Relaxed structures from a DFT study of Mg at the coincidence interface of Ru(0001) with Ti-terminated TiN(111)

They can include metastable forms and reference structures, such as a clean host or a free molecule. Learned potentials proposed many of the starting structures, and made any amorphous part.

A slab (MgN39Ru95Ti52, net moment 8.2 μB), relaxed in r2SCAN with the first 42 atoms held:
187
Lattice="10.8172 0 0 -5.4086 9.368 0 0 0 33.02" pbc="T T F"
N 9.146 0.509 12.517
N 1.241 1.209 12.483
N 4.123 1.935 12.506
N 7.038 2.648 12.53
N -0.829 3.342 12.506
N 2.091 4.081 12.517
N 4.997 4.837 12.53
N -2.904 5.509 12.53
N 5.836 7.718 12.506
N -2.106 8.404 12.517
N 0.021 6.216 12.559
N 2.923 7.017 12.559
N 0.777 9.129 12.559
Ti 0.005 0.037 13.664
Ti 2.873 0.724 13.664
Ti 5.772 1.468 13.702
Ti 8.705 2.208 13.712
Ti 0.844 2.865 13.664
Ti 3.782 3.613 13.712
Ti 6.649 4.331 13.696
Ti -1.25 5.003 13.702
Ti 1.758 5.74 13.688
Ti 4.608 6.523 13.702
Ti -3.357 7.173 13.712
Ti -0.503 7.863 13.688
Ti 2.466 8.76 13.688
Ru 1.241 1.209 15.93
Ru 3.972 1.2 15.915
Ru 6.758 1.179 15.923
Ru 9.415 1.167 15.922
Ru 2.525 3.518 15.922
Ru 5.323 3.512 15.897
Ru -0.117 3.578 15.915
Ru 8.022 3.593 15.897
Ru 3.865 5.813 15.923
Ru 6.602 5.89 15.897
Ru -1.492 6.002 15.923
Ru 5.276 8.216 15.915
Ru -2.811 8.309 15.922
Ru 1.175 5.907 16.024
Ru 2.613 8.171 16.024
Ru -0.067 8.285 16.024
Ti 10.809 0.005 6.502
Ti 2.908 0.73 6.503
Ti 5.818 1.448 6.502
Ti 8.728 2.169 6.502
Ti 0.822 2.892 6.503
Ti 3.737 3.613 6.501
Ti 6.649 4.332 6.499
Ti -1.256 5.054 6.502
Ti 1.656 5.774 6.507
Ti 4.568 6.493 6.502
Ti -3.335 7.213 6.502
Ti -0.422 7.935 6.507
Ti 2.488 8.654 6.506
N 4.569 0.247 7.622
N 7.478 0.968 7.622
N -0.425 1.689 7.617
N 2.49 2.412 7.617
N 5.4 3.132 7.618
N 8.313 3.849 7.618
N 0.41 4.572 7.621
N 3.322 5.296 7.622
N 6.236 6.013 7.618
N -1.669 6.731 7.622
N 1.241 7.454 7.625
N 4.152 8.175 7.622
N -3.75 8.894 7.617
Ti 9.142 0.491 8.828
Ti 1.241 1.209 8.821
Ti 4.154 1.928 8.829
Ti 7.062 2.65 8.828
Ti -0.838 3.372 8.829
Ti 2.078 4.093 8.828
Ti 4.987 4.816 8.828
Ti -2.917 5.53 8.828
Ti -0.003 6.252 8.836
Ti 2.905 6.978 8.836
Ti 5.816 7.695 8.829
Ti -2.088 8.41 8.828
Ti 0.822 9.133 8.836
N 10.809 0.006 10.068
N 2.907 0.728 10.068
N 5.812 1.45 10.081
N 8.722 2.166 10.074
N 0.824 2.892 10.068
N 3.738 3.619 10.074
N 6.649 4.332 10.078
N -1.253 5.047 10.08
N 1.66 5.777 10.089
N 4.573 6.498 10.081
N -3.329 7.209 10.074
N -0.421 7.93 10.089
N 2.484 8.656 10.089
Ti 4.563 0.242 11.335
Ti 7.467 0.97 11.333
Ti -0.428 1.681 11.323
Ti 2.484 2.419 11.323
Ti 5.387 3.137 11.324
Ti 8.314 3.835 11.324
Ti 0.417 4.57 11.334
Ti 3.329 5.304 11.332
Ti 6.246 6.022 11.324
Ti -1.666 6.72 11.332
Ti 4.151 8.183 11.334
Ti -3.742 8.895 11.323
Ti 1.241 7.454 11.361
Ru -0.114 2.002 18.043
Ru 6.646 4.331 18.029
Ru -4.18 9.009 18.049
Ru 2.601 1.984 18.053
Ru 5.325 1.983 18.053
Ru 8.019 2.007 18.057
Ru 1.23 4.332 18.076
Ru 3.947 4.306 18.059
Ru -1.475 4.359 18.055
Ru 2.586 6.644 18.114
Ru -2.845 6.684 18.062
Ru -0.134 6.689 18.12
Ru 5.274 6.652 18.066
Ru -1.464 9.022 18.078
Ru 1.263 9.026 18.109
Ru 3.948 9.007 18.072
Ru 1.235 1.214 20.151
Ru 3.949 1.221 20.164
Ru 6.66 1.223 20.175
Ru 9.355 1.214 20.167
Ru 2.59 3.543 20.174
Ru 5.298 3.546 20.167
Ru -0.123 3.55 20.169
Ru 7.997 3.555 20.165
Ru -1.481 5.891 20.171
Ru 1.229 5.886 20.203
Ru 3.948 5.875 20.183
Ru 6.636 5.884 20.163
Ru -2.827 8.237 20.198
Ru -0.109 8.245 20.19
Ru 2.598 8.23 20.196
Ru 5.293 8.227 20.162
Ru -0.113 1.99 22.332
Ru 2.588 1.977 22.334
Ru 5.293 1.988 22.335
Ru 8.001 1.991 22.346
Ru -1.469 4.333 22.334
Ru 1.234 4.326 22.334
Ru 3.939 4.328 22.336
Ru 6.644 4.332 22.323
Ru -2.824 6.657 22.286
Ru -0.129 6.68 22.338
Ru 2.589 6.672 22.336
Ru 5.299 6.679 22.337
Ru -4.195 9.027 22.282
Ru -1.453 9.027 22.284
Ru 1.235 9.019 22.335
Ru 3.945 9.017 22.333
Ru 1.223 1.235 24.485
Ru 3.953 1.235 24.484
Ru 6.638 1.207 24.483
Ru 9.356 1.205 24.484
Ru -0.122 3.547 24.483
Ru 2.587 3.545 24.473
Ru 5.298 3.548 24.481
Ru 7.995 3.557 24.482
Ru -1.454 5.866 24.483
Ru 1.231 5.894 24.475
Ru 3.945 5.894 24.471
Ru 6.629 5.867 24.481
Mg -2.821 8.235 24.477
Ru -0.087 8.234 24.487
Ru 2.589 8.241 24.485
Ru 5.265 8.233 24.484
Ru -0.112 1.971 26.532
Ru 2.588 2 26.506
Ru 5.289 1.975 26.534
Ru 7.998 1.991 26.523
Ru -1.482 4.342 26.533
Ru 1.256 4.343 26.524
Ru 3.923 4.343 26.526
Ru 6.657 4.345 26.532
Ru 2.588 6.648 26.524
Ru -0.111 6.671 26.504
Ru 5.286 6.666 26.506
Ru 1.223 9.02 26.532
Ru 3.96 9.019 26.532
Ru -2.82 6.613 26.573
Ru -4.223 9.044 26.573
Ru -1.414 9.046 26.571

A slab (MgN39Ru95Ti52, net moment 8.2 μB), relaxed in r2SCAN with the first 42 atoms held:
187
Lattice="10.8172 0 0 -5.4086 9.368 0 0 0 33.02" pbc="T T F"
N 9.146 0.509 12.517
N 1.241 1.209 12.483
N 4.123 1.935 12.506
N 7.038 2.648 12.53
N -0.829 3.342 12.506
N 2.091 4.081 12.517
N 4.997 4.837 12.53
N -2.904 5.509 12.53
N 5.836 7.718 12.506
N -2.106 8.404 12.517
N 0.021 6.216 12.559
N 2.923 7.017 12.559
N 0.777 9.129 12.559
Ti 0.005 0.037 13.664
Ti 2.873 0.724 13.664
Ti 5.772 1.468 13.702
Ti 8.705 2.208 13.712
Ti 0.844 2.865 13.664
Ti 3.782 3.613 13.712
Ti 6.649 4.331 13.696
Ti -1.25 5.003 13.702
Ti 1.758 5.74 13.688
Ti 4.608 6.523 13.702
Ti -3.357 7.173 13.712
Ti -0.503 7.863 13.688
Ti 2.466 8.76 13.688
Ru 1.241 1.209 15.93
Ru 3.972 1.2 15.915
Ru 6.758 1.179 15.923
Ru 9.415 1.167 15.922
Ru 2.525 3.518 15.922
Ru 5.323 3.512 15.897
Ru -0.117 3.578 15.915
Ru 8.022 3.593 15.897
Ru 3.865 5.813 15.923
Ru 6.602 5.89 15.897
Ru -1.492 6.002 15.923
Ru 5.276 8.216 15.915
Ru -2.811 8.309 15.922
Ru 1.175 5.907 16.024
Ru 2.613 8.171 16.024
Ru -0.067 8.285 16.024
Ti 10.809 0.005 6.503
Ti 2.908 0.729 6.503
Ti 5.819 1.448 6.503
Ti 8.728 2.169 6.502
Ti 0.822 2.892 6.503
Ti 3.737 3.613 6.502
Ti 6.649 4.332 6.5
Ti -1.256 5.054 6.503
Ti 1.656 5.774 6.507
Ti 4.568 6.492 6.503
Ti -3.335 7.213 6.502
Ti -0.422 7.934 6.507
Ti 2.488 8.654 6.507
N 4.57 0.247 7.622
N 7.478 0.968 7.622
N -0.425 1.689 7.617
N 2.49 2.412 7.617
N 5.4 3.132 7.618
N 8.313 3.849 7.618
N 0.41 4.572 7.622
N 3.322 5.296 7.622
N 6.236 6.013 7.618
N -1.669 6.731 7.622
N 1.241 7.454 7.625
N 4.153 8.175 7.622
N -3.75 8.894 7.617
Ti 9.143 0.491 8.828
Ti 1.242 1.209 8.821
Ti 4.154 1.928 8.83
Ti 7.062 2.649 8.828
Ti -0.838 3.372 8.829
Ti 2.078 4.093 8.828
Ti 4.987 4.816 8.828
Ti -2.917 5.53 8.828
Ti -0.003 6.252 8.837
Ti 2.905 6.977 8.837
Ti 5.816 7.695 8.829
Ti -2.088 8.41 8.828
Ti 0.822 9.133 8.837
N 10.809 0.006 10.068
N 2.907 0.728 10.069
N 5.812 1.45 10.081
N 8.722 2.166 10.074
N 0.824 2.892 10.069
N 3.738 3.619 10.074
N 6.65 4.332 10.078
N -1.253 5.047 10.081
N 1.66 5.777 10.089
N 4.573 6.498 10.081
N -3.329 7.209 10.074
N -0.421 7.93 10.089
N 2.484 8.656 10.089
Ti 4.563 0.243 11.334
Ti 7.467 0.97 11.333
Ti -0.428 1.68 11.323
Ti 2.483 2.419 11.323
Ti 5.387 3.138 11.325
Ti 8.314 3.834 11.324
Ti 0.416 4.57 11.335
Ti 3.329 5.304 11.332
Ti 6.246 6.021 11.325
Ti -1.666 6.72 11.332
Ti 4.15 8.183 11.334
Ti -3.742 8.895 11.322
Ti 1.241 7.454 11.361
Ru -0.113 2.002 18.044
Ru 2.602 1.981 18.043
Ru 6.648 4.332 18.029
Ru -4.182 9.007 18.042
Ru 5.325 1.982 18.055
Ru 8.02 2.01 18.057
Ru 1.228 4.331 18.072
Ru 3.949 4.304 18.054
Ru -1.476 4.36 18.054
Ru 2.588 6.647 18.11
Ru -2.841 6.681 18.072
Ru -0.136 6.69 18.109
Ru 5.275 6.652 18.055
Ru -1.461 9.024 18.071
Ru 1.263 9.024 18.112
Ru 3.951 9.006 18.074
Ru 1.237 1.207 20.154
Ru 3.949 1.214 20.166
Ru 6.66 1.22 20.176
Ru 9.358 1.213 20.168
Ru -0.123 3.549 20.166
Ru 2.592 3.542 20.166
Ru 5.303 3.545 20.162
Ru 8 3.558 20.179
Ru -1.483 5.896 20.176
Ru 1.231 5.888 20.192
Ru 3.949 5.875 20.172
Ru 6.642 5.888 20.166
Ru -2.824 8.237 20.167
Ru -0.115 8.243 20.208
Ru 2.601 8.231 20.196
Ru 5.3 8.227 20.182
Ru -0.114 1.989 22.321
Ru 2.588 1.987 22.324
Ru 5.296 1.989 22.326
Ru 8.002 1.994 22.336
Ru -1.468 4.337 22.332
Ru 1.236 4.329 22.326
Ru 3.942 4.327 22.328
Ru 6.646 4.336 22.319
Ru -2.822 6.677 22.346
Ru -0.121 6.672 22.332
Ru 2.591 6.674 22.326
Ru 5.296 6.672 22.331
Ru -4.169 9.014 22.328
Ru -1.474 9.016 22.329
Ru 1.236 9.016 22.337
Ru 3.949 9.015 22.335
Ru 1.235 1.216 24.457
Ru 3.943 1.216 24.456
Ru 6.65 1.207 24.464
Ru 9.349 1.206 24.466
Ru -0.109 3.544 24.457
Ru 2.588 3.55 24.456
Ru 5.289 3.545 24.455
Ru 7.997 3.557 24.479
Ru -1.489 5.902 24.46
Ru 1.245 5.889 24.458
Ru 3.935 5.888 24.455
Ru 6.666 5.901 24.459
Ru -2.818 8.212 24.462
Ru -0.121 8.232 24.483
Ru 2.592 8.237 24.469
Ru 5.301 8.231 24.482
Ru -0.117 1.986 26.503
Ru 2.591 1.975 26.501
Ru 5.301 1.988 26.503
Ru 7.997 2.014 26.521
Ru -1.425 4.267 26.513
Ru 1.223 4.34 26.5
Ru 3.957 4.338 26.503
Ru 6.602 4.268 26.513
Ru -0.038 6.667 26.511
Ru 2.59 6.675 26.501
Ru 5.22 6.665 26.512
Ru 1.22 9.004 26.52
Ru 3.964 9.002 26.519
Ru -4.2 9.084 26.512
Ru -1.433 9.087 26.512
Mg -2.819 6.673 27.015

A slab (MgN39Ru96Ti52, net moment 6.7 μB), relaxed in r2SCAN with the first 42 atoms held:
188
Lattice="10.8172 0 0 -5.4086 9.368 0 0 0 33.02" pbc="T T F"
N 9.146 0.509 12.517
N 1.241 1.209 12.483
N 4.123 1.935 12.506
N 7.038 2.648 12.53
N -0.829 3.342 12.506
N 2.091 4.081 12.517
N 4.997 4.837 12.53
N -2.904 5.509 12.53
N 5.836 7.718 12.506
N -2.106 8.404 12.517
N 0.021 6.216 12.559
N 2.923 7.017 12.559
N 0.777 9.129 12.559
Ti 0.005 0.037 13.664
Ti 2.873 0.724 13.664
Ti 5.772 1.468 13.702
Ti 8.705 2.208 13.712
Ti 0.844 2.865 13.664
Ti 3.782 3.613 13.712
Ti 6.649 4.331 13.696
Ti -1.25 5.003 13.702
Ti 1.758 5.74 13.688
Ti 4.608 6.523 13.702
Ti -3.357 7.173 13.712
Ti -0.503 7.863 13.688
Ti 2.466 8.76 13.688
Ru 1.241 1.209 15.93
Ru 3.972 1.2 15.915
Ru 6.758 1.179 15.923
Ru 9.415 1.167 15.922
Ru 2.525 3.518 15.922
Ru 5.323 3.512 15.897
Ru -0.117 3.578 15.915
Ru 8.022 3.593 15.897
Ru 3.865 5.813 15.923
Ru 6.602 5.89 15.897
Ru -1.492 6.002 15.923
Ru 5.276 8.216 15.915
Ru -2.811 8.309 15.922
Ru 1.175 5.907 16.024
Ru 2.613 8.171 16.024
Ru -0.067 8.285 16.024
Mg 7.486 0.947 4.239
Ti 10.795 0.008 6.49
Ti 2.914 0.735 6.492
Ti 5.822 1.446 6.546
Ti 8.724 2.168 6.544
Ti 0.813 2.895 6.494
Ti 3.738 3.602 6.493
Ti 6.654 4.317 6.486
Ti -1.254 5.046 6.492
Ti 1.663 5.78 6.498
Ti 4.56 6.495 6.492
Ti -3.334 7.213 6.488
Ti -0.411 7.945 6.493
Ti 2.489 8.656 6.552
N 4.564 0.242 7.623
N -0.419 1.687 7.617
N 2.485 2.412 7.609
N 5.398 3.138 7.618
N 8.312 3.856 7.62
N 0.413 4.576 7.614
N 3.324 5.29 7.614
N 6.235 6.009 7.603
N -1.665 6.732 7.608
N 1.236 7.448 7.626
N 4.16 8.172 7.623
N -3.753 8.896 7.603
N 7.478 0.967 7.654
Ti 9.146 0.491 8.844
Ti 1.239 1.207 8.813
Ti 4.147 1.929 8.832
Ti 7.06 2.652 8.844
Ti -0.833 3.377 8.832
Ti 2.078 4.093 8.821
Ti 4.989 4.815 8.82
Ti -2.917 5.529 8.82
Ti -0.004 6.254 8.829
Ti 2.906 6.97 8.84
Ti 5.815 7.695 8.822
Ti -2.087 8.41 8.819
Ti 0.82 9.129 8.853
N -0.002 0.004 10.068
N 2.905 0.726 10.066
N 5.81 1.45 10.087
N 8.723 2.167 10.08
N 0.826 2.891 10.066
N 3.738 3.621 10.071
N 6.648 4.337 10.077
N -1.254 5.049 10.078
N 1.658 5.775 10.086
N 4.575 6.497 10.078
N -3.329 7.209 10.07
N -0.426 7.926 10.089
N 2.485 8.654 10.095
Ti 4.563 0.242 11.333
Ti 7.467 0.97 11.339
Ti -0.428 1.681 11.322
Ti 2.483 2.418 11.32
Ti 5.386 3.138 11.324
Ti 8.315 3.835 11.323
Ti 0.417 4.571 11.332
Ti 3.33 5.303 11.33
Ti 6.246 6.022 11.321
Ti -1.666 6.72 11.328
Ti 4.151 8.182 11.334
Ti -3.741 8.895 11.319
Ti 1.241 7.453 11.361
Ru -0.113 2.003 18.044
Ru 2.601 1.983 18.045
Ru 6.647 4.332 18.031
Ru -4.182 9.011 18.045
Ru 5.324 1.984 18.056
Ru 8.02 2.008 18.056
Ru 1.228 4.332 18.074
Ru 3.948 4.305 18.056
Ru -1.475 4.361 18.056
Ru 2.587 6.647 18.111
Ru -2.844 6.682 18.056
Ru -0.136 6.691 18.111
Ru 5.274 6.652 18.056
Ru -1.461 9.025 18.073
Ru 1.264 9.026 18.11
Ru 3.949 9.007 18.073
Ru 1.238 1.209 20.157
Ru 3.947 1.216 20.169
Ru 6.659 1.222 20.175
Ru 9.357 1.214 20.168
Ru 2.592 3.543 20.168
Ru 5.301 3.547 20.166
Ru -0.122 3.551 20.169
Ru 7.999 3.558 20.166
Ru -1.484 5.896 20.176
Ru 1.23 5.887 20.196
Ru 3.948 5.875 20.175
Ru 6.641 5.889 20.166
Ru -2.825 8.238 20.168
Ru -0.115 8.245 20.196
Ru 2.6 8.231 20.195
Ru 5.299 8.228 20.169
Ru -0.113 1.992 22.329
Ru 2.588 1.988 22.329
Ru 5.294 1.99 22.332
Ru 8.001 1.992 22.333
Ru -1.468 4.334 22.333
Ru 1.236 4.329 22.33
Ru 3.94 4.329 22.333
Ru 6.645 4.333 22.321
Ru -2.824 6.678 22.333
Ru -0.118 6.674 22.333
Ru 2.59 6.673 22.333
Ru 5.292 6.674 22.333
Ru -4.174 9.019 22.329
Ru -1.471 9.019 22.33
Ru 1.238 9.019 22.333
Ru 3.945 9.019 22.33
Ru 1.236 1.21 24.47
Ru 3.94 1.211 24.47
Ru 6.645 1.211 24.467
Ru 9.35 1.209 24.469
Ru -0.117 3.551 24.47
Ru 2.587 3.551 24.469
Ru 5.294 3.553 24.467
Ru 7.996 3.552 24.467
Ru -1.47 5.893 24.467
Ru 1.236 5.893 24.472
Ru 3.942 5.893 24.467
Ru 6.645 5.893 24.467
Ru -2.82 8.237 24.469
Ru -0.117 8.236 24.472
Ru 2.589 8.236 24.472
Ru 5.294 8.236 24.47
Ru -0.117 1.991 26.514
Ru 2.59 1.992 26.514
Ru 5.294 1.994 26.515
Ru 7.997 1.992 26.515
Ru -1.47 4.332 26.515
Ru 1.236 4.333 26.513
Ru 3.942 4.333 26.515
Ru 6.646 4.333 26.514
Ru -2.82 6.674 26.515
Ru -0.116 6.677 26.513
Ru 2.588 6.673 26.513
Ru 5.296 6.673 26.515
Ru -4.17 9.015 26.514
Ru -1.467 9.018 26.513
Ru 1.24 9.017 26.513
Ru 3.942 9.016 26.513
